Simulation summary

- AgVF7 (C2): r2SCAN+U volume per atom 15 A^3/atom